First-principles data

methylated a-SiO2 slab modeling SiOCH, bearing 2.8 Si-CH3 groups and 1.4 OH groups per nm², reaction tBuCOOH → O2CtBu* + H* (by O-H scission, opening one of the surface's Si-O bonds; tBuCOOH = pivalic acid), simulation cell cross-section 1.45 nm²; ωB97M-V//r²SCAN+rVV10 (remark: r2SCAN+rVV10 missed its lab check on barriers; one patch of a glass that a learned potential made; the slab may have a lower form); activation energy from the adsorbed state 1.18 eV; ΔE‡ relative to the separated reactants 0.26 eV
otherwise H-passivated Si(001)-2×1 surface with non-rebonded SB steps, reaction SiHCl3(g) → SiCl3* + H* (dissociative adsorption) at two neighbouring atoms of a step's edge (bare Si and bare Si), periodic surface cell, 4.73 nm²; r²SCAN+rVV10 (remark: this method missed its lab check on barriers; a spin crossing wasn't calculated; its electronic state is in doubt); activation barrier relative to the adsorbed state 0.50 eV; ΔETS with reactants at infinite separation as reference 0.12 eV; activation energy of the reverse reaction 2.31 eV; energetic span of the reaction path (largest rise from any state to a later one) 0.50 eV